{"formula": "clean Ru(0001)", "case": "methanethiol adsorbed, simulation cell cross-section 1.01 nm²", "xc": "r2SCAN+rVV10", "shortest distance from the molecule's S to the surface's Ru [Å]": 2.31, "net Bader charge of the adsorbed molecule [e]": 0.01}